Crystal, Case, Method, Remark, Bond dissociation energy at 0 K [eV]
gas-phase dissociation InEt2Cl → InEt2 + Cl, -, PBE0-D3(BJ)//ωB97X-D3(BJ), not checked against measurements, 4.30
gas-phase Ta(CF3)F4 fragmentation yielding TaF4 and CF3, -, B2GP-PLYP-D3(BJ)//ωB97X-D3(BJ), not checked against measurements, 2.70
gas-phase SbHF2 fragmenting into SbF2 and atomic hydrogen, -, CCSD(T)//ωB97X-D3(BJ), not checked against measurements, 2.72
the gas-phase dissociation InMe2(NHtBu) → InMe2 + NHtBu, -, ωB97M-V//ωB97X-D3(BJ), not checked against measurements, 3.03
the gas-phase dissociation Ni(CO)2(PMe3) → Ni(CO)2 + PMe3, -, B2GP-PLYP-D3(BJ)//ωB97X-D3(BJ), not checked against measurements, 1.93
gas-phase dissociation CuH(vtms) → Cu(vtms) + H, vtms: vinyltrimethylsilane, B2GP-PLYP-D3(BJ)//ωB97X-D3(BJ), not checked against measurements, 3.56
gas-phase W(CO)(NO) fragmentation yielding W(CO) and NO, -, ωB97M-V//ωB97X-D3(BJ), "not checked against measurements; unsure, as CCSD(T) disagrees; a ground state's spin is unsure", 3.14
gas-phase dissociation SiMeI3 → SiMeI2 + I, -, PBE0-D3(BJ)//ωB97X-D3(BJ), not checked against measurements, 3.02
gas-phase dissociation Ni(C2Me2)(CO)2 → Ni(CO)2 + MeC≡CMe, C2Me2: 2-butyne, PBE0-D3(BJ)//ωB97X-D3(BJ), not checked against measurements, 1.61
gas-phase GeH2(OH2) fragmentation yielding GeH2 and H2O, -, B2GP-PLYP-D3(BJ)//ωB97X-D3(BJ), not checked against measurements, 0.48
gas-phase CoF(NH2) fragmenting into Co(NH2) and atomic fluorine, -, ωB97M-V//ωB97X-D3(BJ), not checked against measurements; spin-contaminated, 5.31
gas-phase Rh(C2H4)(CO) fragmentation yielding Rh(C2H4) and CO, -, ωB97M-V//ωB97X-D3(BJ), not checked against measurements, 1.54
gas-phase dissociation Ti(MeCp)Br3 → Ti(MeCp)Br2 + Br, -, PBE0-D3(BJ)//ωB97X-D3(BJ), not checked against measurements, 2.96
gas-phase dissociation BMe2(NEt2) → BMe(NEt2) + CH3, -, ωB97M-V//ωB97X-D3(BJ), not checked against measurements, 4.46
gas-phase dissociation V(O)Me3 → VMe3 + O, -, CCSD(T)//ωB97X-D3(BJ), not checked against measurements; some of this molecule's thresholds have a large triples correction, 7.14
gas-phase Ir(PF3)2 fragmentation yielding Ir(PF3) and PF3, -, PBE0-D3(BJ)//ωB97X-D3(BJ), not checked against measurements, 1.65
gas-phase dissociation RuCpMe(CO)2 → RuMe(CO)2 + Cp, -, ωB97M-V//ωB97X-D3(BJ), not checked against measurements, 4.19
fragmentation of TiCl into titanium and chlorine atoms in the vapor phase, -, PBE0-D3(BJ)//ωB97X-D3(BJ), not checked against measurements; a ground state's spin is unsure, 4.70
gas-phase dissociation SiHMe(OEt)2 → SiMe(OEt)2 + H, -, B2GP-PLYP-D3(BJ)//ωB97X-D3(BJ), not checked against measurements, 3.97
gas-phase dissociation BeMe2 → BeMe + CH3, -, B2GP-PLYP-D3(BJ)//ωB97X-D3(BJ), not checked against measurements, 3.88
gas-phase dissociation SiF2(NHMe) → SiF(NHMe) + F, -, r2SCAN-D4//ωB97X-D3(BJ), not checked against measurements, 4.74
gas-phase Sc(SH)2 fragmentation yielding Sc(SH) and SH, -, PBE0-D3(BJ)//ωB97X-D3(BJ), not checked against measurements; a ground state's spin is unsure, 3.84
the gas-phase dissociation W(CO)4(SMe2) → W(CO)4 + Me2S, -, B2GP-PLYP-D3(BJ)//ωB97X-D3(BJ), not checked against measurements, 1.92
the gas-phase dissociation Se(SMe)2 → Se(SMe) + SMe, -, ωB97M-V//ωB97X-D3(BJ), not checked against measurements, 2.10
gas-phase TiCl3Br fragmenting into TiCl3 and atomic bromine, -, B2GP-PLYP-D3(BJ)//ωB97X-D3(BJ), not checked against measurements, 3.42
gas-phase dissociation Se(OEt)2 → Se(OEt) + OEt, -, ωB97M-V//ωB97X-D3(BJ), not checked against measurements; a structure keeps a stray imaginary mode, 2.34
gas-phase dissociation Nb(NMe2)2 → Nb(NMe2) + NMe2, -, PBE0-D3(BJ)//ωB97X-D3(BJ), not checked against measurements, 3.43
gas-phase dissociation HfEtCl → HfEt + Cl, -, r2SCAN-D4//ωB97X-D3(BJ), not checked against measurements; the spin-orbit correction may lower a closed shell slightly too much, 5.40
gas-phase PdF3 fragmenting into PdF2 and atomic fluorine, -, PBE0-D3(BJ)//ωB97X-D3(BJ), not checked against measurements; a ground state's spin is unsure, 1.85
gas-phase WF3(NH2) fragmenting into WF2(NH2) and atomic fluorine, -, CCSD(T)//ωB97X-D3(BJ), not checked against measurements; a ground state's spin is unsure, 5.23
fragmentation of SbI into antimony and iodine atoms in the vapor phase, -, r2SCAN-D4//ωB97X-D3(BJ), not checked against measurements, 2.19
the gas-phase dissociation SnCl2I → SnCl2 + I, -, B2GP-PLYP-D3(BJ)//ωB97X-D3(BJ), not checked against measurements, 0.77